Simulation summary

Within hybrid DFT (HSE06), a S–S defect pair (S$_\text{C}$–S$_\text{C}$) in 4H-silicon carbide in P6$_3$mc, no. 186 (4H polytype, charge +1, spin 1/2, on the hexagonal site of C and the quasi-cubic site of C, about Cs symmetry, nucleus: Si with 4 C at 1.88 to 1.89 Å, 2.71 Å from the atom with the most spin) is found to have an atomic spin population (Voronoi partitioning) of 0.055 electrons, a PAW-sphere s spin population of the atom of -0.001 electrons, a p-orbital spin population in the atom's PAW sphere of 0.002 electrons and a d-projected spin magnetization within the atom's PAW sphere of 0.013 electrons.
A Pd atom occupying a Zr lattice site (Pd$_\text{Zr}$) in zircon-type ZrSiO$_4$ was studied in DFT (r2SCAN) (remark: the spin is unsure), where its on-site magnetic moment of Pd in the -3 charge state, integrated over the PAW sphere equals 0.88 μ_B.